hexagonal Y3RhPd2Ga3 (space group P-62m) by DFT-r2SCAN → incompressibility 103 GPa
orthorhombic TiNb5 (space group Cmmm) by PET-MAD-S 1.6 (machine-learned potential) → incompressibility 117 GPa
orthorhombic In6P4SbAs (space group C222) by DFT (LDA) → incompressibility 63 GPa
monoclinic Pt7Ag4 (space group C2/m) by EAM (force field) → incompressibility 201 GPa
tetragonal CrZn4 (space group I4/m) by MACE-MPA-0 (machine-learned potential) → incompressibility 76 GPa
monoclinic Mg6TeSe5 (space group C2/m) by HSE12 → incompressibility 63 GPa
SrLaAu3 (space group Cmcm) by PET-MAD-S 1.6 (machine-learned potential) → incompressibility 57 GPa
tetragonal CaZnCl4 (space group I41/a) by DFT-PBEsol → incompressibility 42 GPa
cubic CoIn4 (space group Pm-3m) by DFT-r2SCAN → incompressibility 62 GPa
MgHfZrZn (space group P4mm) by DFT-PBEsol → incompressibility 82 GPa
L12 Mg3In (space group Pm-3m) by DFT-PBEsol → incompressibility 43 GPa
cubic BaMgGe (space group P213) by SevenNet-l3i5 (machine-learned potential) → incompressibility 31 GPa